spinel cadmium chromium sulfide (space group Fd-3m)
functional: r²SCAN and HSE06
position of the strongest infrared absorption band: 312 cm-1
maximum IR mode intensity: 1392 km/mol
infrared intensity sum: 1943 km/mol
highest polar LO phonon frequency: 384 cm-1

Ru2NbAl (space group Fm-3m), electrons
functional: r²SCAN+SOC
remark: The undoped crystal's own electrons and holes change the coefficient by 10 μV/K or more up to 10²⁰ per cm³ at 300 K, up to 10²⁰ at 600 K and up to 10²⁰ at 900 K, and the second set's often at heavier doping and lower temperature too. Those values, of which some even have their sign reversed, hang on the overlap, and on giving electrons and holes the same relaxation time. HSE06 gives these bands a gap of 0.19 eV
maximum power factor divided by relaxation time at room temperature: 4.1 ×10¹⁰ W/(m K² s)
maximum power factor divided by relaxation time at 600 K: 13 ×10¹⁰ W/(m K² s)
maximum power factor divided by relaxation time at 900 K: 27 ×10¹⁰ W/(m K² s)

FeK3O3 (space group C2/m)
functional: HSE06
high-frequency relative permittivity: 2.86
refractive index (RI): 1.69
birefringence: 0.145
reflectivity below the band gap: 0.066
high-frequency polarizability α_∞: 11.4 Å³ per formula unit

GeAsP (space group C2), at 300 K
functional: r²SCAN+rVV10
Λ_median of heat-carrying phonons: 230 nm
median v_g of heat-carrying phonons: 2.8 km s⁻¹
median relaxation time of heat-carrying phonons: 78 ps

ScLaO2S (space group P4mm)
functional: r²SCAN
remark: signs depend on the cell's orientation
electro-optic tensor element r33: -5.73 pm/V
electro-optic tensor element r51: 4.53 pm/V
electro-optic tensor element r13: 3.84 pm/V

SrHfO3 (space group Imma), electrons
functional: r²SCAN+SOC
absolute Seebeck coefficient S(T = 300 K) at doping level N = 1e+18 cm⁻³: -451 μV/K
absolute Seebeck coefficient S(T = 300 K) at doping level N = 1e+19 cm⁻³: -257 μV/K
absolute Seebeck coefficient S(T = 300 K) at doping level N = 1e+20 cm⁻³: -97 μV/K
absolute Seebeck coefficient S(T = 300 K) at doping level N = 1e+21 cm⁻³: -41 μV/K

Ge2P2S6 (space group Pc), electron transport
functional: r²SCAN+SOC
absolute Seebeck coefficient S(T = 600 K) at doping level N = 1e+18 cm⁻³: -621 μV/K
absolute Seebeck coefficient S(T = 600 K) at doping level N = 1e+19 cm⁻³: -423 μV/K
absolute Seebeck coefficient S(T = 600 K) at doping level N = 1e+20 cm⁻³: -230 μV/K
absolute Seebeck coefficient S(T = 600 K) at doping level N = 1e+21 cm⁻³: -70 μV/K

Y3NbO7 (space group P-1), holes
functional: HSE06+SOC
absolute Seebeck coefficient S(T = 300 K) at doping level N = 1e+18 cm⁻³: 687 μV/K
absolute Seebeck coefficient S(T = 300 K) at doping level N = 1e+19 cm⁻³: 489 μV/K
absolute Seebeck coefficient S(T = 300 K) at doping level N = 1e+20 cm⁻³: 295 μV/K
absolute Seebeck coefficient S(T = 300 K) at doping level N = 1e+21 cm⁻³: 122 μV/K

ZnNa2GeO4 (space group Pc)
functional: r²SCAN
NLO coefficient d_powder: 0.39 pm/V
largest nonlinear optical coefficient d with fundamental and second harmonic polarised in the same direction: 0.77 pm/V
Miller's delta: 0.059 pm/V

X1-lanthanum oxyorthosilicate
functional: r²SCAN
r.m.s. amplitude of vibration of lanthanum parallel to the a axis at 298 K: 0.072 angstrom
root-mean-square displacement of lanthanum atoms along b at 298 K: 0.071 angstrom
root-mean-square displacement of lanthanum along the c axis at 298 K: 0.081 angstrom
r.m.s. amplitude of vibration of silicon parallel to the a axis at 298 K: 0.074 angstrom
root-mean-square displacement of silicon atoms along b at 298 K: 0.066 angstrom
root-mean-square displacement of silicon along the c axis at 298 K: 0.067 angstrom

lithium hydride (space group Fm-3m), T = 300 K
functional: r²SCAN
upper cut-off frequency enclosing 50% of the integrated spectral thermal conductivity κ(ω): 207 cm-1
upper cut-off frequency enclosing 90% of the integrated spectral thermal conductivity κ(ω): 355 cm-1

Zn2GeSiAs4 (space group I-4), p-type carriers
functional: r²SCAN+SOC
remark: The undoped crystal's own electrons and holes change the coefficient by 10 μV/K or more up to 10¹⁸ per cm³ at 900 K, and the second set's often at heavier doping and lower temperature too. Those values hang on the gap, and on giving electrons and holes the same relaxation time. r2SCAN usually makes a gap too narrow. HSE06 gives these bands a gap of 1.34 eV
absolute Seebeck coefficient S(T = 300 K) at doping level N = 1e+18 cm⁻³: 420 μV/K
absolute Seebeck coefficient S(T = 300 K) at doping level N = 1e+19 cm⁻³: 242 μV/K
absolute Seebeck coefficient S(T = 300 K) at doping level N = 1e+20 cm⁻³: 109 μV/K
absolute Seebeck coefficient S(T = 300 K) at doping level N = 1e+21 cm⁻³: 41 μV/K

ScZnAg2F7 (space group Imm2), p-type carriers
functional: r²SCAN+SOC
remark: The holes are so heavy that they may hop rather than move in bands, which the calculation assumes
absolute Seebeck coefficient S(T = 900 K) at doping level N = 1e+18 cm⁻³: 823 μV/K
absolute Seebeck coefficient S(T = 900 K) at doping level N = 1e+19 cm⁻³: 625 μV/K
absolute Seebeck coefficient S(T = 900 K) at doping level N = 1e+20 cm⁻³: 426 μV/K
absolute Seebeck coefficient S(T = 900 K) at doping level N = 1e+21 cm⁻³: 223 μV/K

CoMnP2O7 (space group P1)
functional: r²SCAN+U and HSE06
max. thickness-shear k²: 10.1 %
largest thin-film piezoelectric coefficient e_31,f: 1.26 C/m²
maximum thin-film energy harvesting figure of merit: 14.2 GPa

gallium vanadate (space group C2/m), T = 300 K
functional: r²SCAN
lattice thermal conductivity along the a axis: 4.4 W/mK
κ_L along b: 7.3 W/mK
κ_L,c: 4.0 W/mK

TaScMg2O6 (space group R3), T = 600 K
functional: r²SCAN
Λ_median of heat-carrying phonons: 29 nm
median v_g of heat-carrying phonons: 3.8 km s⁻¹
median relaxation time of heat-carrying phonons: 5.6 ps